DFT results

compound & system & method & remark & energy of the transition state relative to the gas-phase reactant [eV] \\
\hline
the reaction (CH3)2NNH2* → CH3N(CH2)NH2* + H* on Mo(110) precovered with 5.3 I per nm² & 1.12 nm² cell & rev-vdW-DF2 & this method missed its lab check on clean surfaces' barriers; the barrier may be too high, as the path starts above the reactants' lowest state; any barrier to entering the layer is left out & -0.10 \\
reaction Ru(dmpd)2* → Ru(dmpd)* + dmpd* on Ru(0001) precovered with 5.0 H per nm² & 1.59 nm² cell, dmpd: 2,4-dimethylpentadienyl & RPBE//rev-vdW-DF2 & the barrier may be far too high, as the path may not begin at the reactant's lowest pose; the search may have missed a lower arrangement of the layer; any barrier to entering the layer is left out; DFT didn't follow the whole path; the saddle is mainly another motion than the bond's breaking & 2.21 \\
splitting of surface-bound HCOOH into surface-bound CHOH and O on the iridium (111) surface already carrying 1.2 ethylcyclopentadienyl ligands per square nanometer & slab area 1.61 × 10⁻¹⁴ cm² per cell & optB88-vdW//rev-vdW-DF2 & the same calculation in rev-vdW-DF2 missed its lab check on clean surfaces' barriers; any barrier to entering the layer is left out & 0.07 \\
reaction Rh(C2H4)2(Cp)* → Rh(C2H4)(Cp)* + C2H4* on Rh(211) precovered with 7.9 NH per nm² & slab area 1.78 × 10⁻¹⁴ cm² per cell & r2SCAN+rVV10//rev-vdW-DF2 & the same calculation in rev-vdW-DF2 missed its lab check on clean surfaces' barriers; the layer rearranges into a higher form than its reference, and a lower one may exist; any barrier to entering the layer is left out; the slab's lower magnetic state isn't used & -0.46 \\